Compound & Space group & Theory & Share of the lattice thermal conductivity that is tunnelling between modes at 600 K by the Boltzmann equation in r2SCAN [%] & Ratio of the best direction's lattice thermal conductivity to the worst's at 600 K by the Boltzmann equation in r2SCAN & Lattice thermal conductivity in its worst direction at 600 K by the Boltzmann equation in r2SCAN [W/(m K)] & Mean width of the phonons, as a share of their frequency, at 600 K by the Boltzmann equation in r2SCAN [%] & Mean lattice thermal conductivity in r2SCAN at 600 K [W/(m K)] \\
\hline
Ga2Si2O7 & P2_1/c & Boltzmann equation in r2SCAN & 12.77 & 1.30 & 4.29 & 3.30 & 5.01 \\
Y3ScO6 & R-3 & Boltzmann equation in r2SCAN & 11.58 & 1.11 & 5.55 & 3.22 & 5.96 \\